DFT results

| compound | space group | system | method | remark | electron work function [eV] |
|---|---|---|---|---|---|
| ZrTiSn | - | thin film exposing the (001) face, roughly 8 angstroms thick, using the ordered phase's crystallographic axes, outermost tin atoms replaced by lead | HSE | doubtful: this k-mesh is coarse for a metal | 3.52 |
| (001)-oriented monoclinic Au3CuIn surface | P21/c | film thickness 8.3 Å | HSE | - | 4.46 |
| Mg3La | - | (0001) film, about 8 Å thick, with Cd for the outermost La | r²SCAN | - | 3.44 |
| (110)-oriented tetragonal Ta2MoMn surface | P4/mmm | film thickness 8.8 Å | GGA-PBEsol | - | 4.66 |